Simulation summary

Task: estimate the BEEF-vdW result for tetragonal cobalt aluminum germanide (Co5Al4Ge) (P4/mmm) (without spin polarization).
Answer: calculated bandgap 0.00 eV